When a 180° ferroelectric domain wall lying in the (11-20) plane of wurtzite GaN (the armchair inversion boundary, at +2% biaxial strain across the polar axis) is calculated with HSE06 on r2SCAN+rVV10 geometries (remark: not checked against measurements; small changes of the gap are unreliable), the theoretical band gap (of a single domain, on the supercell's k-mesh) is 2.95 eV, the theoretical band gap (with the walls, on the supercell's k-mesh) is 2.93 eV, the valence band edge relative to a single domain's is 0.04 eV and the conduction band edge relative to a single domain's is 0.02 eV.

When interstitial H in α-quartz SiO2 (space group P3221) (net spin 1 μB at charge 0 and 0 μB at charge -1) is calculated with r2SCAN meta-GGA (remark: one charge is never the lowest (negative U)), the mass-weighted displacement ΔQ between the charge states (0/-1) is 4.37 amu^½ Å and the largest displacement of an atom between the charge states (0/-1) is 0.60 Å.

When a substitutional tantalum impurity at the aluminum site (Ta(Al)) in Al7GaN8 (space group #8) (an ordered alloy, on the 4b site with 4 N neighbours at a mean 1.89 Å, with the pure elements as reservoirs) is calculated with r2SCAN with HSE06 band edges (remark: not checked against measurements), the formation energy with Fermi level in mid gap is 2.41 eV and the most stable charge with Fermi level in mid gap is 2 e.

When the gas-phase dissociative ionization e⁻ + SeMe(SH) → Se(SH)⁺ + CH3 + 2 e⁻ is calculated with ωB97M-V//ωB97X-D3(BJ) (remark: not checked against measurements; a ground state's spin is unsure), the thermochemical threshold energy at 0 K is 11.46 eV.